crystal & space group & functional & remark & mixing energy relative to Rh3PtAl4 and Ir3PtAl4 in the Pmmm structure [meV atom⁻¹] \\
\hline
Al8Ir3Pt2Rh3 & Fmm2 & MS-PBEl & doubtful: it includes the strain energy of another functional's geometry & 0.513 \\